We ran transition-state theory on rev-vdW-DF2//r2SCAN+rVV10 (no better than guessing on published processes) on the initial uptake of tetrakis(dimethylamido)molybdenum with no inhibitor on wurtzite CoO(0001) with 5.7 bridging OH per nm² (a model of cobalt's native oxide) versus amorphous SiO2 with 4.1 OH per nm² (under 10 Pa of precursor) (remark: this method missed its lab check on sticking probabilities; first steps on ideal surfaces, not a film's selectivity; one patch of a glass that a learned potential made; the slab has a lower form; this approach missed its lab check on selectivity; this method nearly closes the oxide's gap; uptake on SiO2 may be too high) and found that its log10 of the uptake rate ratio, surface-oxidized Co versus SiO$_2$, 150 °C is 0.0, its log10 of the uptake rate ratio, surface-oxidized Co versus SiO$_2$, 250 °C is 0.0 and its log10 of the uptake rate ratio, surface-oxidized Co versus SiO$_2$, 350 °C is -0.3.